Formula; Space group; Method; Result; measured
BeO₃Zn₂; Cmc2₁; r²SCAN; "density 5.283 g/cm³; mean distance to the nearest neighbour 1.758 Å; lattice constant a 9.183 Å; lattice constant b 5.293 Å; lattice constant c 4.857 Å; mean distance from Be to its 4 nearest neighbours 1.658 Å"; -
SrZnO2; R-3m; r²SCAN; "density 5.907 g/cm³; mean distance to the nearest neighbour 2.301 Å; lattice constant a 3.357 Å; lattice constant c 15.99 Å; mean distance from the Zn site to its 6 nearest neighbours 2.244 Å"; -
Au₂Nb₅Ta₃; Amm2; r²SCAN; "density 13.07 g/cm³; mean distance to the nearest neighbour 2.816 Å; lattice constant a 3.473 Å; lattice constant b 4.433 Å; lattice constant c 23.13 Å; mean distance from Ta to its 14 nearest neighbours 3.046 Å"; -
CaPtGa; P63/mmc; r²SCAN; "density 7.973 g/cm³; mean distance to the nearest neighbour 2.720 Å; lattice constant a 4.318 Å; lattice constant c 7.866 Å; mean distance from the Ca site to its 12 nearest neighbours 3.175 Å"; -
Br₂ISc; C2/m; r²SCAN+rVV10; "density 4.574 g/cm³; mean distance to the nearest neighbour 2.864 Å; lattice constant a 12.60 Å; lattice constant b 3.634 Å; lattice constant c 5.967 Å; β of the conventional cell 118.2 °"; -
LiYAuTl; F-43m; r²SCAN; "density 10.20 g/cm³; mean distance to the nearest neighbour 2.973 Å; lattice constant a 6.866 Å; mean distance from the Tl site to its 8 nearest neighbours 2.973 Å"; -
W3TaN4; Pm; r²SCAN; "density 13.61 g/cm³; mean distance to the nearest neighbour 1.977 Å; lattice constant a 5.132 Å; lattice constant b 2.996 Å; lattice constant c 6.256 Å; β of the conventional cell 90.49 °"; -
K2ThIBr5; Cm; r²SCAN+D3(BJ); "density 3.730 g/cm³; mean distance to the nearest neighbour 2.961 Å; lattice constant a 8.195 Å; lattice constant b 13.93 Å; lattice constant c 6.540 Å; β of the conventional cell 94.08 °"; -
S₄WZr; P2/m; r²SCAN+D3(BJ); "density 5.633 g/cm³; mean distance to the nearest neighbour 2.453 Å; lattice constant a 5.857 Å; lattice constant b 3.414 Å; lattice constant c 5.945 Å; β of the conventional cell 90.36 °"; -
Mo₂NbRu; P4/mmm; r²SCAN; "density 10.24 g/cm³; mean distance to the nearest neighbour 2.729 Å; lattice constant a 4.472 Å; lattice constant c 3.128 Å; mean distance from the Ru site to its 8 nearest neighbours 2.729 Å"; -
normal spinel Mg₂O₄Sn; -; r²SCAN; "density 4.888 g/cm³; mean distance to the nearest neighbour 2.002 Å; lattice constant a 8.567 Å; mean distance from Sn to its 4 nearest neighbours 1.972 Å"; density = 4.74 g/cm³, a = 8.6 Å (H1_1 (spinel type), diffraction)
As₅BGa₄; I-4m2; r²SCAN; "density 5.305 g/cm³; mean distance to the nearest neighbour 2.364 Å; lattice constant a 3.866 Å; lattice constant c 27.83 Å; mean distance from the As site to its 4 nearest neighbours 2.384 Å"; -